Calculated properties

| crystal | symmetry | case | method | remark | result |
|---|---|---|---|---|---|
| zinc-blende ZnS | F-43m, cubic | nearest-neighbor Ag_{Zn}–Vac_{S} pair, most stable configuration of each charge state | DFT-r2SCAN | not checked against measurements | minimum principal component of the elastic dipole tensor, charge state +1, Fermi level at the valence band maximum (positive for expansion) 7.2 eV; P_2 (principal elastic dipole components ordered P_1 ≤ P_2 ≤ P_3, positive = expansive), q = +1, E_F = E_VBM 12.0 eV; largest principal value of the elastic dipole tensor in charge state +1 with the Fermi level at the VBM (positive for lattice expansion) 12.0 eV |
| wurtzite ZnO | P63mc | Re on Zn's site, in its lowest form at each charge | DFT-HSE06 | not checked against measurements | minimum principal component of the elastic dipole tensor, charge state +3, Fermi level at the valence band maximum (positive for expansion) 11.9 eV; P_2 (principal elastic dipole components ordered P_1 ≤ P_2 ≤ P_3, positive = expansive), q = +3, E_F = E_VBM 18.9 eV; largest principal value of the elastic dipole tensor in charge state +3 with the Fermi level at the VBM (positive for lattice expansion) 18.9 eV |
| wurtzite GaN | P63mc | B on Ga's site next to Cd on Ga's site, in its lowest form at each charge | DFT-HSE06 | not checked against measurements | lowest principal elastic dipole moment at charge 0 (positive sign: defect expands the lattice) -8.1 eV; intermediate eigenvalue of the elastic dipole tensor in charge state 0 (positive for lattice expansion) -5.2 eV; largest eigenvalue of the defect force-dipole tensor at charge 0 (positive when the defect expands the lattice) -3.5 eV |
| monoclinic HfO2 | P21/c | Lu on Hf's site next to interstitial Li, in its lowest form at each charge | DFT-HSE06 | not checked against measurements | lowest principal elastic dipole moment at charge 0 (positive sign: defect expands the lattice) 4.4 eV; intermediate eigenvalue of the elastic dipole tensor in charge state 0 (positive for lattice expansion) 8.4 eV; largest eigenvalue of the defect force-dipole tensor at charge 0 (positive when the defect expands the lattice) 13.7 eV |
| carbon (C) | Fd-3m, cubic | nearest-neighbor B_{C}–Be_{C} pair, most stable configuration of each charge state | DFT-r2SCAN | - | minimum principal component of the elastic dipole tensor, charge state -1, Fermi level at the valence band maximum (positive for expansion) 4.9 eV; P_2 (principal elastic dipole components ordered P_1 ≤ P_2 ≤ P_3, positive = expansive), q = -1, E_F = E_VBM 22.3 eV; largest principal value of the elastic dipole tensor in charge state -1 with the Fermi level at the VBM (positive for lattice expansion) 22.3 eV |
| diamond cubic silicon | Fd-3m, cubic | nearest-neighbor Ga_{Si}–Ni_{i} pair, most stable configuration of each charge state | DD-r2SCAN | - | lowest principal elastic dipole moment at charge 0 (positive sign: defect expands the lattice) 1.8 eV; intermediate eigenvalue of the elastic dipole tensor in charge state 0 (positive for lattice expansion) 5.9 eV; largest eigenvalue of the defect force-dipole tensor at charge 0 (positive when the defect expands the lattice) 9.1 eV |
| α-quartz silicon dioxide | P3221, trigonal | nearest-neighbor Sn_{Si}–Vac_{O} pair, most stable configuration of each charge state | DD-r2SCAN | not checked against measurements | lowest principal elastic dipole moment at charge 0 (positive sign: defect expands the lattice) -4.8 eV; intermediate eigenvalue of the elastic dipole tensor in charge state 0 (positive for lattice expansion) 2.8 eV; largest eigenvalue of the defect force-dipole tensor at charge 0 (positive when the defect expands the lattice) 4.4 eV |
| zinc-blende GaAs | F-43m | interstitial N, in its lowest form at each charge | DFT-r2SCAN | - | lowest principal elastic dipole moment at charge 0 (positive sign: defect expands the lattice) -3.0 eV; intermediate eigenvalue of the elastic dipole tensor in charge state 0 (positive for lattice expansion) 6.6 eV; largest eigenvalue of the defect force-dipole tensor at charge 0 (positive when the defect expands the lattice) 11.8 eV |